Q: What does DFT-HSE06 give for a complex of Si-site P and Si-site Ga (PSi–GaSi) in quartz (O$_2$Si) (P3$_2$21, trigonal) (charge -1, spin 1/2, about C1 symmetry, nucleus: Si with 4 O at 1.61 to 1.62 Å, 3.03 Å from the atom with the most spin) (remark: this charge is never the stable one; the isotropic part lacks core polarization)?
A: The principal ²⁹Si hyperfine value (smallest in size) is 0.45 MHz, the principal ²⁹Si hyperfine value (middle in size) is 3.59 MHz and the principal ²⁹Si hyperfine value (largest in size) is 4.41 MHz.

Q: What does CCSD(T)//ωB97X-D3(BJ) give for the inelastic electron–In(O)H collision yielding the anion H⁻ and an InO⁺ cation made of loosely bound fragments in the gas phase (remark: not checked against measurements)?
A: The thermochemical threshold energy at 0 K is 10.71 eV.

Task: estimate the HSE06-D3(BJ)//r²SCAN+rVV10 result for the reaction Ti* + 4 F* + 3 Hacac(g) → Ti vacancy + TiF(acac)3(g) + 3 HF(g) at a top Ti atom (originally bonded to 4 O and 2 F) on anatase TiO$_2$(101) fluorinated to 10.3 F per nm² (1.16 nm² cell) (remark: r2SCAN+rVV10 missed its lab check on which materials etch).
Answer: overall reaction energy per atom removed 4.50 eV

Q: What does optB88-vdW//rev-vdW-DF2 give for the CH$_2$CHO + O → CHCHO + OH reaction with all species adsorbed on W(110) (remark: the same calculation in rev-vdW-DF2 missed its lab check)?
A: The activation barrier from the separately adsorbed reactants is 1.37 eV.

Q: What does rev-vdW-DF2 with HSE06 band edges give for Se-site Ge (GeSe) in monoclinic As$_2$Se$_3$ (C2/m, monoclinic) (on the 4i site with 3 As neighbours at a mean 2.64 Å, with the pure elements as reservoirs) (remark: a lower state may be missing; not checked against measurements)?
A: The formation energy with Fermi level in mid gap is 1.38 eV and the most stable charge with Fermi level in mid gap is -2 e.

Task: estimate the r²SCAN-D4//ωB97X-D3(BJ) result for the gas-phase ion-pair formation e⁻ + SiMeCl2 → SiCl2⁻ + CH3⁺ + e⁻ (remark: not checked against measurements).
Answer: thermochemical threshold energy at 0 K 10.94 eV

Task: estimate the transition-state theory on rev-vdW-DF2 result for a single adsorbed aluminum atom on the uncovered (100) facet of c-TaN in its distorted geometry (remark: the same calculation in r2SCAN+rVV10 missed its lab check on barriers; a soft, vacancy-free slab, unlike the real crystal).
Answer: rate per path of hopping in the second easiest direction (25 °C) 29 s⁻¹, rate per path of hopping in the second easiest direction (100 °C) 5000 s⁻¹, rate per path of hopping in the second easiest direction (250 °C) 1.8e+06 s⁻¹ and rate per path of hopping in the second easiest direction (400 °C) 4.6e+07 s⁻¹

Task: estimate the RPBE ΔSCF on r²SCAN+rVV10 geometries result for an Al atom (in C4H10AlO; bonded to O and C, and to 2 Ru of the surface) of reacted AlMe2(OiPr) (split into C4H10AlO (on Ru) and CH4 (with H from the slab, with no bond to the surface)) on Ru(0001) surface with a monolayer of hydrogen adsorbed at fcc hollow sites (coverage 0.99 per nm²) (remark: its lab check passed, but had no case like this; its calibration, in a metal, may not carry over; other products may be lower).
Answer: core-level Al 2p3/2 binding energy (from the Fermi level, calibrated to one measured line) 72.57 eV

Q: What does r²SCAN-D4//ωB97X-D3(BJ) give for the gas-phase ion-pair formation e⁻ + Mo(NtBu)2Me → Mo(NtBu)Me⁻ + NtBu⁺ (rearranged) + e⁻ (remark: not checked against measurements)?
A: The thermochemical threshold energy at 0 K is 10.04 eV.

Q: What does B2GP-PLYP-D3(BJ)//ωB97X-D3(BJ) give for the gas-phase dissociative ionization e⁻ + In(SiMe3)Cl2 → In(SiMe3)Cl⁺ (rearranged) + Cl + 2 e⁻ (remark: not checked against measurements)?
A: The thermochemical threshold energy at 0 K is 8.77 eV.

Q: What does r²SCAN ΔSCF give for an O atom (neighbours Zn at 1.90 Å (which has 4 O), In at 2.08 Å (4 O), In at 2.18 Å (5 O); 2.62 Å from the defect) at interstitial H (charge -1; as H on metal; nearest metals In at 1.9 Å, In at 2.1 Å, Ga at 3.1 Å, Ga at 3.1 Å and Zn at 3.4 Å) in a-InGaZnO$_4$ at a low density of 5.24 g/cm³ (remark: not checked against measurements; a learned potential made the glass; usually not the lowest form at this charge; without the cell's charged background, about 0.2 eV higher per unit of positive charge)?
A: The core-level O 1s binding-energy shift (relative to its element's mean in the defect-free film) is -1.04 eV.

Task: estimate the DFT-r2SCAN result for the asymmetric 48.9° grain boundary (1 -4 0)/(-10 -2 7) (Σ51) in fluorite CoSi2 (remark: not checked against measurements).
Answer: grain boundary energy 1.48 J/m²

Q: What does DFT-HSE06 give for Si-site Re (ReSi) in 3C-CSi (with the pure elements as reservoirs) (remark: a hybrid suits this metal reservoir poorly; not checked against measurements)?
A: The formation energy with Fermi level in mid gap is 4.05 eV, the most stable charge with Fermi level in mid gap is 1 e, the formation energy with Fermi level at valence band top (charge +2) is 2.62 eV, the formation energy with Fermi level at valence band top (charge +1) is 2.94 eV and the formation energy with Fermi level at valence band top (charge 0) is 5.01 eV.

Q: What does DFT-HSE06 give for charge-compensated Tm-doped tetragonal HfO$_2$ (P42/nmc) with Tm on 12.5% of cation sites and vacancies on 3.12% of O sites (stress-free, one quasi-random Hf28Tm4O62 cell) (remark: not checked against measurements; the tetragonal cell is distorted, and is tetragonal only on average; nearer to cubic than to tetragonal)?
A: The shortest edge of the pseudocubic cell is 5.108 Å, the middle edge of the pseudocubic cell is 5.116 Å and the longest edge of the pseudocubic cell is 5.130 Å.

Q: What does r²SCAN-D4//PBE0-D3(BJ) give for the gas-phase reaction Ge(OiPr)2 → GeH(OiPr) + Me2CO (remark: not checked against measurements; the saddle lies below the separated products)?
A: The activation enthalpy at 298 K (one step) is 112.6 kJ/mol.

Q: What does r²SCAN+rVV10 give for Co_4 on clean TiC(100) (unreacted with the surface) (remark: this method missed its lab check; rests on an intact structure that is metastable against reacting with the surface)?
A: The energy of the heaped or upright form less the flat-lying form is 0.96 eV.

Task: estimate the HSE06 ΔSCF on r²SCAN geometries result for an In atom (neighbours O at 2.02, 2.08, 2.16 and 2.18 Å; H at 1.85 Å; nearest metal In at 3.17 Å; 1.85 Å from the defect) at an O vacancy holding one H (charge -1; as H on metal; the missing O was bonded to 3 In; nearest metals In at 1.5 Å, In at 2.1 Å, In at 2.4 Å, Zn at 2.4 Å and In at 3.6 Å) in amorphous In-Zn oxide (In:Zn = 2:1) (remark: not checked against measurements; a learned potential made the glass; it may ionize in a larger cell; metals trap two of the electrons, and in HSE06 such forms are almost never as stable as charge +1; includes a lasting rearrangement of the glass; without the cell's charged background, about 0.2 eV higher per unit of positive charge).
Answer: core-level In 3d binding-energy shift (relative to its element's mean in the defect-free film) -0.13 eV

Task: estimate the PBEsol with a finer k-mesh on r²SCAN+rVV10 geometries result for a zero-bias (short-circuit) FE-ZrO$_2$(001) (Pca2_1) capacitor with two SrO-terminated SrVO$_3$(001) contacts (8 cation planes thick, cubic perovskite SrVO3 strained to fit the film, abrupt single-domain model, polarization counted from cubic fluorite) (remark: the same calculation in r2SCAN+rVV10 missed its lab check; the electrode is strained by up to 6.3%; sensitive to spin; includes any change in the interface's bonding).
Answer: change in the electron barrier on polarization switching (pointing away from the electrode minus toward it) -0.23 eV

Task: estimate the DFT (LDA) result for an 8-layer stack of H-MoTe2 in AbA BcB CaC AbA BcB CaC AbA BcB stacking (sites lettered from the bottom, anions in capitals) (remark: not checked against measurements).
Answer: valence band maximum relative to the vacuum above -5.075 eV and conduction band minimum relative to the vacuum above -4.604 eV

Q: What does PBE0-D3(BJ) on r²SCAN+rVV10 geometries give for the reaction Si-C + HCl → Si-Cl + H-C of one molecule with one Si-C bond in OSG network (SiCOH) of composition Si$_{32}$C$_{16}$O$_{48}$H$_{32}$ whose bridging units are 25% CH$_2$ (at one 1.9 Å bond picked for a low product, with the attacked Si bonded to 1 O and 3 C, and the leaving C to 2 H and 2 Si at angles of 108°, 109° and 117° to the bond) (remark: not checked against measurements; the glass is a bond-switching model)?
A: The energy of the molecule beside the bond before it reacts (relative to the free gas and the empty glass) is -0.23 eV.

Q: What does RPBE give for zinc impurity at the CSL Σ5 (210)[001] symmetric tilt boundary in fcc rhodium (one solute atom per 0.81 nm²) (remark: only its sign in r2SCAN was checked against measurements)?
A: The Rice-Wang change in the work of separation per solute atom (negative if embrittling) (solute at its most stable site on either fracture surface) is -0.65 eV.

Task: estimate the PBE0-D3(BJ)//ωB97X-D3(BJ) result for the gas-phase dissociative ionization e⁻ + IrMeF3 → IrF3⁺ + CH3 + 2 e⁻ (remark: not checked against measurements; includes a large, rough spin-orbit shift; a ground state's spin is unsure).
Answer: thermochemical threshold energy at 0 K 12.94 eV

Q: What does scalar-relativistic LDA give for the isolated neutral F–Se diatomic system (lowest electronic state found, classical scattering by the repulsive part of the potential, by centre-of-mass energy) (remark: not checked against measurements)?
A: The momentum-transfer cross section (at 100 eV) is 2.55 Å², the momentum-transfer cross section (at 300 eV) is 1.57 Å², the momentum-transfer cross section (at 1000 eV) is 0.749 Å² and the momentum-transfer cross section (at 3000 eV) is 0.338 Å².

Q: What does ωB97X-D3(BJ) give for gaseous Ti(C5Me5)(OMe)2⁺ (singlet, cation of: dimethoxo(pentamethylcyclopentadienyl)titanium)?
A: The Hirshfeld charge on the Ti atom is 0.67 e, the Hirshfeld charge on the pentamethylcyclopentadienyl ligand is 0.45 e and the Hirshfeld charge on each methoxo ligand is -0.06 e.

Q: What does scalar-relativistic r²SCAN give for an isolated pair of neutral Si and Mo atoms (lowest electronic state found)?
A: The highest occupied orbital energy (1.8 Å apart) is -4.62 eV, the highest occupied orbital energy (2 Å apart) is -4.85 eV and the highest occupied orbital energy (2.2 Å apart) is -4.80 eV.

Task: estimate the detailed balance with unit sticking on RPBE//rev-vdW-DF2 result for NiCl2 adsorbed on Ni-terminated δ-Ni2Si(100) (axes b < a < c) (remark: the same calculation in rev-vdW-DF2 missed its lab check on binding energies).
Answer: log10 of the desorption rate constant in s⁻¹ (200 °C) -11.4, log10 of the desorption rate constant in s⁻¹ (300 °C) -6.5 and log10 of the desorption rate constant in s⁻¹ (400 °C) -3.1

Q: What does ωB97M-V//r²SCAN+rVV10 give for SiH$_4$/AlN(0001) with OH and H$_2$O on the top-layer Al atoms in a 3:1 ratio (coverage 1.00 per nm², intact) (remark: not checked against measurements; the slab has an unscreened polarization field; the surface is metastable, as it has a lower form)?
A: The adsorption energy (negative if bound) is -0.24 eV.

Task: estimate the RPBE result for the Al vacancy on Al-terminated θ-CuAl2(001) (ideal cut, lowest-energy termination) (remark: not checked against measurements).
Answer: effective formation energy (against the bulk, stoichiometric crystal at 300 °C) 0.55 eV

Task: estimate the transition-state theory on r²SCAN+rVV10 result for the reaction [C6H5N]H* + Ru(EtCp)(dmpd) → [C6H5N]Ru(EtCp)* + Hdmpd (Ru(EtCp)(dmpd) = (2,4-dimethylpentadienyl)(ethylcyclopentadienyl)ruthenium) at a full inhibitor layer of aniline (bound by aniline → C6H6N* + ½ H2; 4.5 per nm²), less one molecule per cell, on bare TiN(100) surface (1.78 nm² cell, gas at 10 Pa) (remark: not checked against measurements; from a constrained structure, not a true saddle; its electronic state is in doubt; with estimated vibrations).
Answer: log10 of the prefactor of the reaction from the adsorbed state in s⁻¹ (250 °C) 13.6 and log10 of the rate constant of the reaction from the adsorbed state in s⁻¹ (250 °C) -32.9

Task: estimate the r²SCAN+rVV10 result for NO on the 2×1 Si(100) surface, each dimer half OH- and half H-terminated, with the OH ends all on one side of the row (coverage 0.85 per nm², intact) (remark: at best metastable, as a reacted form is lower in r2SCAN+rVV10).
Answer: deformation energy of the surface 0.04 eV, deformation energy of the adsorbate 0.00 eV, interaction energy of the deformed adsorbate and surface -0.28 eV, nonlocal dispersion term of the adsorption energy -0.11 eV, zero-point energy change on adsorption 0.03 eV and highest harmonic wavenumber of the adsorbate 1946 cm-1

Task: estimate the r²SCAN on r²SCAN+rVV10 geometries result for the reaction Si-O + H2O → Si-OH + H-O of one molecule with one Si-O bond in Si$_{27}$C$_{18}$O$_{45}$H$_{54}$ model of porous organosilicate glass (SiCOH) with two methyls for every three silicon atoms (mean over 3 typical bonds) (remark: barely checked against measurements; the glass is a bond-switching model; probably about 0.2 eV too low, to judge by coupled cluster on molecules).
Answer: transition-state energy (relative to the free gas and the empty glass) 1.51 eV and activation barrier (from the molecule's lowest state beside the bond) 1.76 eV

Q: What does ωB97M-V//ωB97X-D3(BJ) give for gaseous SeH(vinyl) (name: hydrido(vinyl)selenium) (remark: not checked against measurements; the ion is at best metastable)?
A: The adiabatic electron affinity is -0.79 eV and the anion vertical detachment energy is 1.19 eV.